Simulation summary

With r2SCAN+rVV10, we obtain for the (110) facet of CoGa2Ir (P4/mmm) (4.2 Å film) a surface energy γ of 1.8 J/m².
Calculations on the (110) facet of HfScZn2 (P4/mmm) (4.6 Å film) with optB88-vdW (remark: doubtful: it includes the strain energy of another functional's geometry) yield a surface energy γ of 1.8 J/m².
With PET-OMat-S (machine-learned potential), we obtain for the (100) facet of CoIr3 (I4/mmm) (7.5 Å film) a surface energy γ of 2.8 J/m².
With r2SCAN+D3(BJ)-ATM, we obtain for the (100) facet of Ir2P2Y (P4/nmm) (8.2 Å film) a surface energy γ of 1.5 J/m².
With AM05, we obtain for the (10-10) facet of BaCoLa2 (P-3m1) (10.5 Å film) a surface energy γ of 0.8 J/m².
With MACE-MPA-0 (machine-learned potential), we obtain for the (001) facet of CaGa2Ni (Cmcm) (6.9 Å film) a surface energy γ of 1.1 J/m².
Calculations on the (110) facet of MnTiW2 (F-43m) (4.3 Å film) with DFT-PBEsol yield a surface energy γ of 3.0 J/m².
Calculations on the (010) facet of CV3 (Pnma) (6.5 Å film) with SevenNet-l3i5 (machine-learned potential) yield a surface energy γ of 3.0 J/m².
Calculations on the (010) facet of PtSeTe (C2/m) (4.0 Å film) with DFT-PBEsol yield a surface energy γ of 0.7 J/m².
With DFT-PBEsol, we obtain for the (101) surface of Ti4VGe3 (I4/mcm) (4.4 Å film) a surface energy γ of 2.0 J/m².
Calculations on the (11-20) facet of FeNi2Pt2 (R3m) (8.0 Å film) with optB88-vdW (remark: doubtful: it includes the strain energy of another functional's geometry) yield a surface energy γ of 2.4 J/m².
With MS1, we obtain for the (101) facet of As2Ta (I4/mmm) (9.5 Å film) (remark: doubtful: it includes the strain energy of another functional's geometry) a surface energy γ of 0.8 J/m².
With r2SCAN+SOC, we obtain for the (100) facet of Ag2Ca3 (P4/mbm) (4.0 Å film) a surface energy γ of 0.7 J/m².
With DFT-PBEsol, we obtain for the (001) surface of TiAu2Zn2 (Cmcm) (6.5 Å film) a surface energy γ of 1.4 J/m².
With DFT (r2SCAN), we obtain for the (11-20) facet of La2O6U (P-3m1) (5.9 Å film) a surface energy γ of 0.8 J/m².
Calculations on the (10-10) facet of Be2Ru (P63/mmc) (7.5 Å film) with DFT-PBEsol yield a surface energy γ of 3.2 J/m².
With HISS, we obtain for the (001) surface of Mo2C (Pnnm) (10.5 Å film) (remark: doubtful: it includes the strain energy of another functional's geometry) a surface energy γ of 3.5 J/m².
With PBEsol+U, we obtain for the (010) facet of NbO5V (P21/m) (9.2 Å film) (remark: doubtful: it includes the strain energy of another functional's geometry) a surface energy γ of 0.8 J/m².
With PET-MAD-S 1.6 (machine-learned potential), we obtain for the (11-20) facet of MoO6RbTe (P312) (8.0 Å film) a surface energy γ of 0.2 J/m².
Calculations on the (001) facet of AgCr2S4 (C2/m) (15.8 Å film) with DFT-PBEsol yield a surface energy γ of 1.0 J/m².
Calculations on the (110) surface of Cs2LuAgF6 (Fm-3m) (9.7 Å film) with DFT (r2SCAN) yield a surface energy γ of 0.3 J/m².
With MS-PBEl, we obtain for the (110) facet of Mo2NbW (F-43m) (4.5 Å film) (remark: doubtful: it includes the strain energy of another functional's geometry) a surface energy γ of 2.9 J/m².
Calculations on the (010) facet of O6SrTa2 (C2/m) (5.8 Å film) with r2SCAN+rVV10 yield a surface energy γ of 1.2 J/m².
Calculations on the (0001) facet of D019 AlLa3 (5.4 Å film) with DFT (LDA) (remark: doubtful: it includes the strain energy of another functional's geometry) yield a surface energy γ of 0.9 J/m².